Within r2SCAN, neutral Mo on the Ni site (site 2 of 2) in orthorhombic Mo1 Ni2 Pt1 (Pnma) (32-atom cell) is found to have an average DOS within approximately ±0.4 eV of the Fermi level of 0.755 states/eV per atom.

Within PET-OMat-S (machine-learned potential), orthorhombic Be1 Hg2 S3 (Cmc21) is found to have a Hill shear modulus of 24.91 GPa, an isotropic Young's modulus in the Voigt–Reuss–Hill (VRH) scheme of 65.82 GPa, a max. Γ phonon freq. (computed cell) of 502.1 cm^-1, a Hill-averaged Poisson ratio of 0.322, a longitudinal wave velocity of the polycrystalline aggregate of 3.841 km s⁻¹ and a transverse sound velocity v_t of the polycrystalline aggregate of 1.970 km s⁻¹.

Zr4Ti4Cu3Ag (I4mm) was studied in PET-OMat-S (machine-learned potential), where its cell volume per atom equals 18.0 Å3/atom.

CrPdP (P-62m) was studied in r2SCAN, where its average DOS within approximately ±0.2 eV of the Fermi level equals 0.223 states/eV per atom, its spin polarization around the Fermi energy equals -2.11 % and its largest local spin magnetic moment μ_spin equals 3.372 μ_B.

Within PET-OMat-S (machine-learned potential), orthorhombic Al4 Ba1 Ir1 (Pmma) is found to have a ΔH_f of -0.54 eV/atom.

Within PBEsol, a Cd substitutional on Sn in tetragonal Pd9 Pt1 Sn2 (P4/mmm) (1 in 4) is found to have an average DOS within approximately ±0.4 eV of the Fermi level of 0.973 states/eV per atom.

A neutral In vacancy in InMn2GaO6 (R3) (40-atom cell) was studied in r2SCAN, where its total spin moment m_s of the cell equals 29 μ_B and its largest local spin magnetic moment μ_spin equals 3.543 μ_B.

The (100) surface of BeGeN2 (Pna21) (12.9 Å film) was studied in PBEsol, where its electron affinity (EA) equals 4.15 eV.

Within PET-OMat-S (machine-learned potential), a neutral Cs vacancy in rhombohedral Cl6 Cs1 Sb1 (R-3) (32-atom cell, from the pure elements) is found to have a ΔE_f of 5.07 eV.

A Co substitutional on Hg in trigonal Hg1 Te1 (P3221) (8.33% Co) was studied in r2SCAN, where its total spin moment m_s of the cell equals 3 μ_B and its largest local spin magnetic moment μ_spin equals 2.363 μ_B.

orthorhombic Al2 Ba1 Sn6 Sr3 Zn8 (Fmm2) was studied in HSE06, where its cell volume per atom equals 23.9 Å3/atom.

Within PBEsol, Cl substituting for O (5-fold site) in Ba2CuWO6 (I4/mmm) (1 in 24) is found to have an average DOS within approximately ±0.4 eV of the Fermi level of 0.155 states/eV per atom, a spin polarization around the Fermi energy of -65.87 %, a total spin moment m_s of the cell of 2.992 μ_B and a largest local spin magnetic moment μ_spin of 0.522 μ_B.

A (110)-oriented film of Ir1 Mn1 Ta1 Ti1 (about 9 Å thick, with Pd for the outermost Ir) was studied in r2SCAN, where its average DOS within approximately ±0.2 eV of the Fermi level equals 0.584 states/eV per atom.

Within LDA, a neutral Mg vacancy (12-fold site) in tetragonal Mg2 Rh1 Zr1 (P4mm) (32-atom cell) is found to have an average DOS within approximately ±0.4 eV of the Fermi level of 0.726 states/eV per atom.

Within MACE-MPA-0 (machine-learned potential), MgIrO4 (P21/c) is found to have an incompressibility of 140 GPa.

Zn substituting for Ga (next to 6 Ga, 1 Ni and 6 Pd) in Pd3NiGa4 (R3) (25% Zn) was studied in AM05, where its average DOS within approximately ±0.4 eV of the Fermi level equals 0.423 states/eV per atom.